With r2SCAN, we obtain for Sn₆Au₃Rh (P2₁/c) a number of electrons in occupied 4d states per Rh atom of 8.5, a normalized first moment of the occupied Rh 4d projected density of states about E_F of -2.69 eV, a number of electrons in occupied 5d states per Au atom of 9.6, a normalized first moment of the occupied Au 5d projected density of states about E_F of -5.11 eV, a number of electrons in occupied 5s states per Sn atom of 1.6 and a normalized first moment of the occupied Sn 5s projected density of states about E_F of -7.12 eV.
With r2SCAN, we obtain for Ca3Au4Sn4 (Immm) a small-sphere absorption in water over the 400–700 nm range of 16 μm²/μm³ and a small-sphere absorption in water over the 700–1350 nm range of 5.7 μm²/μm³.
With r2SCAN+U+rVV10, we obtain for PuMnNaCl₆ (P-31c) a volume per atom of 26 A^3/atom.
With r2SCAN, we obtain for CrTlS₂ (R3m) a ⟨μ_spin(Cr)⟩ including induced moments of 3 μB.
Calculations on double perovskite barium ytterbium niobate with HSE06 yield a calculated lowest direct bandgap of 4.51 eV.
With r2SCAN, we obtain for Nb₁₂Ge₃As (Pmmm) a shortest Nb–Nb bond length of 2.54 angstrom, a Nb–As nearest-neighbor distance of 2.87 angstrom and a Nb–Ge nearest-neighbor distance of 2.87 angstrom.
With HSE06, we obtain for Nb2S3 (P21/m) a calculated E_gap of 0.0 eV.
With r2SCAN+rVV10, we obtain for UBa₂RbSe₅ (Immm) an energy above the convex hull of 33 meV/atom, a cohesive energy (E_coh) of 4.60 eV/atom, a volumetric mass density of 5.12 g/cm3 and a DFT+SOC formation energy of -1.859 eV/atom.
With r2SCAN+U, we obtain for ULiCl₅ (C2/c) a net spin moment of 0.3 μB/atom.
With r2SCAN+rVV10, we obtain for PtNb₂Se₄S₂ (C2/m) a (ρλ)_max (worst transport axis) of 989 ×10⁻¹⁶ Ω m².
Calculations on CoSc2TiO6 (R3) with r2SCAN+U yield a number of electrons in occupied 3d states per Co atom of 7.2, a cobalt 3d band centre (filled states only, valence band top at zero) of -2.42 eV, a number of electrons in occupied 3d states per Sc atom of 1.2, a scandium 3d band centre (filled states only, valence band top at zero) of -3.23 eV, a number of electrons in occupied 3d states per Ti atom of 1.9 and a titanium 3d band centre (filled states only, valence band top at zero) of -3.52 eV.
With r2SCAN, we obtain for SnY₂C (R-3m) a 4d-projected local density of states at the Fermi level per eV per yttrium atom of 0.32, a 5s-projected local density of states at the Fermi level per eV per tin atom of 0.027, a 5p-projected local density of states at the Fermi level per eV per tin atom of 0.35 and a 2p-projected local density of states at the Fermi level per eV per carbon atom of 0.022.